DFT results

* Al(C2H5)2(hfac) adsorbed on Al/Cu-terminated θ-CuAl2(101), hfac: hexafluoroacetylacetonate: rev-vdW-DF2 d_max(C-F) within the adsorbate 1.37 Å